crystal  space group  case  theory  result
HfTiN (hafnium titanium nitride)  C2/m  (001) face, film 14.5 angstroms in thickness  SevenNet-l3i5 (machine-learned potential)  surface energy γ 1.13 J/m2
MgZnO2  P-4m2  (100) surface, 8.1 Å film  HSE06  conduction band minimum below the vacuum level 2.99 eV